Simulation summary

With HSE12s, we obtain for BiAg2GaS4 in I-4 an atomic volume of 25.0 Å³/atom.

Calculations on KTaO3 in Pm-3m with DD-r2SCANH yield a calculated E_g of 4.20 eV. Measurements on it find a band gap of 3.5 eV (n-type).

Calculations on SrZrN2 in R-3m (biaxially strained by +2.4% in the (0001) plane) with vdW-DF2 yield a calculated minimum direct energy gap of 0.903 eV.

Calculations on Be2ZnHgS4 in P-42m with r²SCAN yield a unit-cell edge length a of 5.197 angstrom, a unit-cell parameter c of 5.397 angstrom, a ρ of 4.696 g cm⁻³, a mean nearest-neighbor separation of 2.223 angstrom, a minimum distance from Zn to its nearest neighbors of 2.348 angstrom and a maximum first-shell bond length around zinc of 2.348 angstrom.

With r²SCAN, we obtain for ScRh3C in Pm-3m a polycrystalline longitudinal sound velocity of 6.292 km s⁻¹, a polycrystalline transverse sound velocity of 3.224 km s⁻¹ and a Debye temperature from elastic constants of 451.2 K.

Calculations on Sr4Zn2SbAsBi2 in Cm with r²SCAN (remark: doubtful: the cell and its end members may not have kept one structure) yield a ΔE_mix vs. Cmc21 Sr2ZnAsBi and Cmc21 Sr2ZnSbBi of 5.120 meV/atom.

With HSE12s, we obtain for Ba2Br5 in Ibam (-2.25% biaxial strain in the (001) plane) an atomic volume of 31.9 Å³/atom.

Calculations on PtCuAg2 in P4mm with PBEsol yield a calculated E_g of 0.00 eV.